DFT results

| crystal | space group | method | result |
|---|---|---|---|
| SnRaNa$_{2}$S$_{4}$ | I$\bar{4}$2m | r2SCAN+SOC | spin splitting of the valence band 5 meV; valence-band spin-splitting constant 0.11 eV Å; conduction-band spin splitting 0.00 meV |
| ZrGeF$_{6}$ | Cmme | r2SCAN+rVV10 | density 4.36 g/cm³ |